{"compound": "dissociation of AlH2Cl⁻ into AlHCl⁻ and H in the gas phase", "method": "ωB97M-V//ωB97X-D3(BJ)", "remark": "not checked against measurements", "dissociation energy D_0 [eV]": 2.45}
{"compound": "fragmentation pathway [TiCl2(NH2)2]⁺ → TiCl(NH2)2 + [Cl]⁺ (gas phase)", "method": "ωB97M-V//ωB97X-D3(BJ)", "remark": "not checked against measurements", "dissociation energy D_0 [eV]": 7.85}
{"compound": "Cl⁻ + WCl dissociation channel of isolated WCl2⁻", "method": "ωB97M-V//ωB97X-D3(BJ)", "remark": "not checked against measurements; a ground state's spin is unsure", "dissociation energy D_0 [eV]": 3.12}
{"compound": "gas-phase dissociation Si(NMe2)(OEt)⁺ → Si(OEt) + NMe2⁺", "method": "ωB97M-V//ωB97X-D3(BJ)", "remark": "not checked against measurements; a ground state's spin is unsure; the ion is taken intact, though it has a lower isomer", "dissociation energy D_0 [eV]": 4.80}
{"compound": "gas-phase dissociation SiMeF2⁺ → SiF2 + CH3⁺", "method": "ωB97M-V//ωB97X-D3(BJ)", "remark": "not checked against measurements", "dissociation energy D_0 [eV]": 3.84}
{"compound": "the gas-phase dissociation Zr(MeCp)2Me(OMe)⁺ → Zr(MeCp)2(OMe)⁺ + CH3", "method": "ωB97M-V//ωB97X-D3(BJ)", "remark": "not checked against measurements", "dissociation energy D_0 [eV]": 0.57}
{"compound": "gas-phase dissociation GaCl3(NHMe2)⁻ → GaCl2(NHMe2)⁻ + Cl", "method": "ωB97M-V//ωB97X-D3(BJ)", "remark": "not checked against measurements", "dissociation energy D_0 [eV]": 2.80}
{"compound": "the gas-phase dissociation i-C3F7CN⁺ (much stretched) → CF3CF(CF2)CN⁺ + F", "system": "parent molecule: heptafluoroisobutyronitrile", "method": "ωB97M-V//ωB97X-D3(BJ)", "remark": "not checked against measurements; DFT may falsely share the charge between the ion's pieces", "dissociation energy D_0 [eV]": 2.10}
{"compound": "the gas-phase dissociation Rh(EtCp)(C2H4)⁻ → Rh(C2H4)⁻ + EtCp", "method": "ωB97M-V//ωB97X-D3(BJ)", "remark": "not checked against measurements; spin-contaminated", "dissociation energy D_0 [eV]": 3.86}
{"compound": "gas-phase cleavage of the parent ion FeH(CO)3⁺ into the fragment ion Fe(CO)3⁺ and atomic H", "method": "ωB97M-V//ωB97X-D3(BJ)", "remark": "not checked against measurements; far from the other functionals", "dissociation energy D_0 [eV]": 1.83}
{"compound": "fragmentation pathway [WCl3Br]⁺ → WCl2Br + [Cl]⁺ (gas phase)", "method": "ωB97M-V//ωB97X-D3(BJ)", "remark": "not checked against measurements", "dissociation energy D_0 [eV]": 8.62}
{"compound": "gas-phase dissociation InCl2(dmp)⁻ → InCl(dmp)⁻ + Cl", "system": "dmp: 3-dimethylaminopropyl", "method": "ωB97M-V//ωB97X-D3(BJ)", "remark": "not checked against measurements", "dissociation energy D_0 [eV]": 3.25}
{"compound": "W(CO)4(NH3)⁻(g) → W(CO)4⁻(g) + NH3(g)", "method": "ωB97M-V//ωB97X-D3(BJ)", "remark": "not checked against measurements", "dissociation energy D_0 [eV]": 0.82}
{"compound": "dissociation of MoFCl4⁻ into MoFCl3⁻ and Cl in the gas phase", "method": "ωB97M-V//ωB97X-D3(BJ)", "remark": "not checked against measurements", "dissociation energy D_0 [eV]": 3.40}
{"compound": "the gas-phase dissociation HfH(iPr)3⁻ → HfH(iPr)2 + iPr⁻", "method": "ωB97M-V//ωB97X-D3(BJ)", "remark": "not checked against measurements; the ion is at best metastable", "dissociation energy D_0 [eV]": 3.40}
{"compound": "the gas-phase dissociation RhCp(CO)(PMe3)⁺ → RhCp(CO) + PMe3⁺", "method": "ωB97M-V//ωB97X-D3(BJ)", "remark": "not checked against measurements; a ground state's spin is unsure", "dissociation energy D_0 [eV]": 3.97}
{"compound": "gas-phase dissociation CuCp(OH2)⁻ (in loosely held pieces) → CuCp⁻ + H2O", "method": "ωB97M-V//ωB97X-D3(BJ)", "remark": "not checked against measurements; a structure keeps a stray imaginary mode", "dissociation energy D_0 [eV]": 0.37}
{"compound": "the gas-phase dissociation SiMe3⁺ → SiMe2 + CH3⁺", "method": "ωB97M-V//ωB97X-D3(BJ)", "remark": "not checked against measurements", "dissociation energy D_0 [eV]": 6.26}
{"compound": "the gas-phase dissociation Al(allyl)⁺ (rearranged) → Al + allyl⁺", "method": "ωB97M-V//ωB97X-D3(BJ)", "remark": "not checked against measurements", "dissociation energy D_0 [eV]": 3.25}
{"compound": "TiCl3(NH2)⁻(g) → TiCl3⁻(g) + NH2(g)", "method": "ωB97M-V//ωB97X-D3(BJ)", "remark": "not checked against measurements; unsure, as CCSD(T) disagrees", "dissociation energy D_0 [eV]": 3.47}
{"compound": "fragmentation pathway [MoClBr2]⁺ → MoBr2 + [Cl]⁺ (gas phase)", "method": "ωB97M-V//ωB97X-D3(BJ)", "remark": "not checked against measurements", "dissociation energy D_0 [eV]": 7.96}
{"compound": "gas-phase cleavage of the parent ion Ge2H6⁺ into the fragment ion GeH2(GeH3)⁺ and atomic H", "method": "ωB97M-V//ωB97X-D3(BJ)", "remark": "not checked against measurements", "dissociation energy D_0 [eV]": 1.58}
{"compound": "gas-phase dissociation SiMe2(NCO)⁺ → SiMe(NCO)⁺ + CH3", "method": "ωB97M-V//ωB97X-D3(BJ)", "remark": "not checked against measurements", "dissociation energy D_0 [eV]": 4.23}
{"compound": "reaction SeO2F⁺(g, rearranged) → SeOF(g) + O⁺(g)", "method": "ωB97M-V//ωB97X-D3(BJ)", "remark": "not checked against measurements", "dissociation energy D_0 [eV]": 5.49}
{"compound": "gas-phase dissociation SH(NEtMe)⁺ → SH⁺ + NEtMe", "method": "ωB97M-V//ωB97X-D3(BJ)", "remark": "not checked against measurements", "dissociation energy D_0 [eV]": 5.23}
{"compound": "the gas-phase dissociation SiMeBr2⁻ → SiMeBr + Br⁻", "method": "ωB97M-V//ωB97X-D3(BJ)", "remark": "not checked against measurements", "dissociation energy D_0 [eV]": 1.74}
{"compound": "the gas-phase dissociation GeFBr⁺ → GeBr⁺ + F", "method": "ωB97M-V//ωB97X-D3(BJ)", "remark": "not checked against measurements", "dissociation energy D_0 [eV]": 2.27}
{"compound": "the gas-phase dissociation AlH2(iBu)⁻ → AlH(iBu)⁻ + H", "method": "ωB97M-V//ωB97X-D3(BJ)", "remark": "not checked against measurements", "dissociation energy D_0 [eV]": 2.69}
{"compound": "the gas-phase dissociation SiMe3(vinyl)⁺ → SiMe2(vinyl) + CH3⁺", "method": "ωB97M-V//ωB97X-D3(BJ)", "remark": "not checked against measurements", "dissociation energy D_0 [eV]": 4.59}
{"compound": "gas-phase dissociation SiMe(NH2)2⁺ → Si(NH2)2⁺ + CH3", "method": "ωB97M-V//ωB97X-D3(BJ)", "remark": "not checked against measurements", "dissociation energy D_0 [eV]": 4.52}
{"compound": "gas-phase dissociation BiMe2⁺ → BiMe⁺ + CH3", "method": "ωB97M-V//ωB97X-D3(BJ)", "remark": "not checked against measurements", "dissociation energy D_0 [eV]": 2.08}
{"compound": "gas-phase dissociation tBuI⁻ (in loosely held pieces) → CH3CICH3 + CH3⁻", "system": "parent molecule: tert-butyl iodide", "method": "ωB97M-V//ωB97X-D3(BJ)", "remark": "not checked against measurements", "dissociation energy D_0 [eV]": 4.58}